Computed values

TaS (P-6m2), (11-20) surface, 6.5 Å film; DFT-PBE; mean distance to the nearest neighbour 2.462 Å; distance between the film's outermost nuclei 5.276 Å; shortest distance between two atoms 2.409 Å
monoclinic Ga₃In₃Se₂Te₄ (Cm, No. 8), free-standing 2D crystal, 1L; r2SCAN+D3(BJ); mean distance to the nearest neighbour 2.611 Å; height between the outermost atoms 5.394 Å; lattice constant a 4.090 Å; lattice constant b 24.33 Å